Crystal & Method & Remark & Reaction energy at infinite separation of the adsorbed species [eV] \\
\hline
the reaction Ru(C2H5)(CO)* → Ru(C2H5)* + CO* on Ru(0001) & rev-vdW-DF2 & this method puts whole depositions too far uphill & -0.07 \\
cyclo[CCHCHCHCH]* → cyclo[CCCHCHCH]* + H* on Mo(111) & optB88-vdW//rev-vdW-DF2 & not checked against measurements & -0.61 \\